Calculated properties

zinc-blende gallium antimonide / r2SCAN with spin-orbit coupling / signed inversion gap at the r2SCAN level (positive if normal, negative if inverted) 0.30 eV / spin-orbit splitting of the valence top by r2SCAN 0.70 eV / height of the fourfold level over the branch point by r2SCAN 0.30 eV